First-principles data

PBEsol+DMFT run on rhombohedral Ti3NbCo4 (space group No. 166) finished: largest lasting moment of a d shell in the paramagnet = 0.319 μB, largest instantaneous moment of a d shell = 1.768 μB, mass enhancement of the quasiparticles = 1.421
PBEsol+DMFT run on tetragonal LaMnTiSi2 (space group No. 119) finished: largest lasting moment of a d shell in the paramagnet = 1.909 μB, largest instantaneous moment of a d shell = 2.662 μB, mass enhancement of the quasiparticles = 3.262
PBEsol+DMFT run on monoclinic Cu3Fe2Co (space group No. 6) finished: largest lasting moment of a d shell in the paramagnet = 2.074 μB, largest instantaneous moment of a d shell = 2.478 μB
PBEsol+DMFT run on tetragonal cupric oxide (CuO) (space group No. 131), +4.5% shear strain between [001] and [100] finished: largest lasting moment of a d shell in the paramagnet = 0.832 μB, largest instantaneous moment of a d shell = 0.937 μB
PBEsol+DMFT run on rhombohedral SrCaIrRh3 (space group No. 160), +2% biaxial strain in the (11-20) plane finished: largest lasting moment of a d shell in the paramagnet = 0.141 μB, largest instantaneous moment of a d shell = 1.183 μB, mass enhancement of the quasiparticles = 1.176
PBEsol+DMFT run on tetragonal CrCu3 (space group No. 139) finished: largest lasting moment of a d shell in the paramagnet = 4.070 μB, largest instantaneous moment of a d shell = 4.194 μB
PBEsol+DMFT run on Fe2WCSn (space group P4/mmm), -2% biaxial strain in the (001) plane finished: largest lasting moment of a d shell in the paramagnet = 1.245 μB, largest instantaneous moment of a d shell = 2.007 μB, mass enhancement of the quasiparticles = 3.298
PBEsol+DMFT run on rhombohedral VWO2 (space group No. 166) finished: largest lasting moment of a d shell in the paramagnet = 0.689 μB, largest instantaneous moment of a d shell = 1.850 μB, mass enhancement of the quasiparticles = 1.678